MgHg3Te4 (space group P-43m, no. 215) by r2SCANh → theoretical energy band gap 0.81 eV
Ta3NbSi2 (space group Cmmm, no. 65) by DFT (PBEsol) → B0 222 GPa
Sr2La3In2TaO12 (space group P-1), (-112) surface by r2SCAN meta-GGA → surface energy γ 0.95 J m⁻²
tetragonal strontium acetylide by DD-RSH-CAM with spin-orbit coupling → theoretical DD-RSH-CAM minimum direct gap minus fundamental gap 0.62 eV
ZrCuGe (112) surface (space group Pnma, no. 62) by r2SCAN meta-GGA → surface energy γ 1.74 J m⁻²
TaNbC (space group P3m1, no. 156), helium interstitial (He_i) by r2SCAN meta-GGA → Eb of one added He atom -3.79 eV, relaxation volume of one He interstitial 4.5 Å^3, He-induced change in net cell magnetic moment (one atom added) 0.00 Bohr magnetons
KLaO2 (space group P63/mmc) by r2SCAN meta-GGA → ΔHf -2.87 eV per atom
K4BeP2 (space group R-3m, no. 166) by r2SCAN meta-GGA → density 1.68 g/cm3, energy relative to competing phases -64 meV/atom, atomization energy per atom 2.52 eV per atom